First-principles data

Task: estimate the r²SCAN result for Sr2LaGaO5 (Pna21).
Answer: volume per atom 15.0 Å³ per atom

Task: estimate the r²SCAN result for terbium iron silicide (TbFeSi) (P4/nmm).
Answer: shear elastic modulus 48 GPa and modulus of elasticity in tension 123 GPa

Q: What does band alignment (HSE06, as a correction to r2SCAN+rVV10) give for the (1 1 2) MgSeO₄ surface (Cmcm) (remark: about 0.3 eV more on a face of like energy)?
A: The lowest carrier injection barrier from CdTe calculated with the HSE06 hybrid functional is -0.44 eV and the HSE06 conduction band offset relative to CdTe for the most stable surface is -0.44 eV.

Q: What does the study of a defect (r2SCAN+rVV10, against HSE06's band edges) give for interstitial P in Ga7Te10 (R32)?
A: The E_f(defect) at E_F = (E_V + E_C)/2 for the most favorable chemical potentials is 1.67 eV and the formation energy of the interstitial with the Fermi level at midgap, referenced to the pure element is 1.31 eV.

Q: What does r²SCAN give for the (110) surface of Ti4VGe3 (I4/mcm)?
A: The surface formation energy is 2.05 J/m2.

Q: What does r²SCAN give for zirconium titanium nitride (Zr₂TiN) (C222₁)?
A: The magnetic moment per atom is 0.00 μB/atom.

Task: estimate the r²SCAN result for the (111) surface of CaYIr4 (F-43m).
Answer: surface formation energy 1.91 J/m2

Task: estimate the the study of a defect (r2SCAN+rVV10, against HSE06's band edges) result for Ge-site vanadium in β-GeS₂ (P2₁/c).
Answer: E_f(defect) at E_F = (E_V + E_C)/2 for the most favorable chemical potentials 0.87 eV